When Ir2FeCr (space group P2/m) (2 + 2 superlattice) is calculated with DFT (PBEsol), the mean distance from Cr to its 12 nearest neighbours is 2.592 Å and the mean distance from Fe to its 12 nearest neighbours is 2.596 Å.